Computed values

Calculations on Ta5Si3(110) on top of TeO2(110) with r²SCAN+rVV10 (remark: this method failed a lab check: work of separation) yield a work of separation W_sep of 3.89 J/m2.
With r²SCAN+rVV10 with HSE06 band edges, we obtain for a ScPt(110) contact on Ga2AsP(100) [zincblende (110)] (remark: this method failed a lab check: a barrier's change between two metals on one substrate) an n-type barrier height of 0.83 eV and a p-type barrier height of 0.93 eV.
Calculations on MoP2(010) on top of MgGeP2(110) with r²SCAN+rVV10 (remark: this method failed a lab check: work of separation) yield a work of separation W_sep of 1.09 J/m2.
With HSE06 with spin–orbit coupling, we obtain for the Sn0.125Ge0.875/Cd0.875Zn0.125S heterojunction, pseudomorphic on Sn0.125Ge0.875(110) (remark: this method failed a lab check: barrier for electrons) a conduction band offset ΔEc (positive if lower in the first layer) of -0.118 eV.
Calculations on TiC(100) on top of AgSbF6(100) with r²SCAN+rVV10 yield a shortest film–substrate distance of 2.23 Å and an interfacial dipole of -0.43 eV.
Calculations on Pm-3m CuAu3(110) on Pbam Bi2Al4O9(010) with r²SCAN+rVV10 with HSE06 band edges (remark: this method failed a lab check: a barrier's change between two metals on one substrate) yield an n-type barrier height of 0.95 eV and a p-type barrier height of 2.91 eV.
Calculations on Si(110) with a Ti3Au overlayer with r2SCAN yield an areal energy density of the interface of 0.27 J/m2.
With r²SCAN with HSE06 band edges, we obtain for N-terminated diamond(001) with a Be overlayer (remark: this method failed its lab check) an n-type barrier height of 2.89 eV and a p-type barrier height of 2.41 eV.
With r²SCAN+rVV10 with HSE06 band edges, we obtain for the Pt(100)–1L MoTe2 interface (remark: this method failed a lab check: a barrier's change between two contacts, against spectra) an n-type barrier height of 0.814 eV and a p-type barrier height of 0.562 eV.
With r²SCAN+rVV10, we obtain for cubic HfO2(110) on top of Lu2Ti2O7(110) a work of separation W_sep of 2.11 J/m2, a shortest film–substrate distance of 1.90 Å and an interfacial dipole of -0.02 eV.
Calculations on the BaTiO3/PbSn0.25Hf0.75O3 heterojunction, pseudomorphic on BiScO3(001) with a dielectric-dependent hybrid with spin–orbit coupling yield a valence band offset ΔEv (positive if lower in the second layer) of -0.423 eV, a calculated bandgap of the first layer of 3.139 eV and a calculated bandgap of the second layer of 3.091 eV.
With r²SCAN with HSE06 band edges, we obtain for Ti3Sb on amorphous ZrO2 (remark: a learned potential made the glass; doubtful) a p-type barrier height of 4.15 eV.
With r²SCAN+rVV10, we obtain for a film of Ru(0001) on LaInO3(100) a separation between the metal and substrate slabs of 1.48 Å.
Calculations on the β-In0.5Al1.5O3/β-Al0.75In0.5Ga0.75O3 heterojunction, pseudomorphic on β-Ga2O3(001) with a dielectric-dependent hybrid with spin–orbit coupling (remark: this method failed a lab check: barrier for holes) yield a valence band offset ΔEv (positive if lower in the second layer) of -0.386 eV.
Calculations on the Al0.125In0.875P/Al0.625In0.375P heterojunction, pseudomorphic on GaAs(001) with HSE06 with spin–orbit coupling yield a conduction band offset ΔEc (positive if lower in the first layer) of 0.050 eV, a valence band offset ΔEv (positive if lower in the second layer) of 0.375 eV, a calculated bandgap of the first layer of 1.716 eV and a calculated bandgap of the second layer of 2.141 eV.
With r²SCAN+rVV10, we obtain for CuAlSe2(101) on top of MnO2(110) a work of separation W_sep of 1.65 J/m2, a shortest film–substrate distance of 1.80 Å and an interfacial dipole of -1.78 eV.